crystal, space group, case, functional, remark, result
In1 Pd3, Pm-3m, "Sb-for-In substitution, 1/8 substitution", HSE06, -, electronic density of states near the Fermi level (within about 0.4 eV) 0.491 states/eV per atom
Mo1 Ru1 V2, P4/mmm, -, HSE06, -, electronic density of states near the Fermi level (within about 0.4 eV) 0.378 states/eV per atom
V3Si, C2, "Ga substituting for Si, 1 in 8", mBEEF, -, electronic density of states near the Fermi level (within about 0.4 eV) 0.885 states/eV per atom
VNi14Ga, P4/mmm, -, r²SCAN, doubtful, electronic density of states near the Fermi level (within about 0.4 eV) 0.995 states/eV per atom; spin polarisation in the vicinity of the Fermi level -64.13 %; largest atomic spin magnetic moment 0.957 μ_B
Hf2TiSnTe5S3, Pm, -, vdW-DF-cx, -, electronic density of states near the Fermi level (within about 0.4 eV) 0.349 states/eV per atom
Y8CP3S4, R-3m, "neutral Y interstitial, 32-atom cell", r²SCAN+SOC, -, electronic density of states near the Fermi level (within about 0.4 eV) 0.349 states/eV per atom
Sn1 Ti2, P63/mmc, "Lu-for-Ti substitution (11-fold site), Lu doping level: 4.17%", PBEsol, "doubtful: the average over energy may be far from the value at the Fermi level itself, and can even change the other way", electronic density of states near the Fermi level (within about 0.4 eV) 0.943 states/eV per atom
6R-TaSe2, R3m, -, r²SCAN-L, -, electronic density of states near the Fermi level (within about 0.4 eV) 0.558 states/eV per atom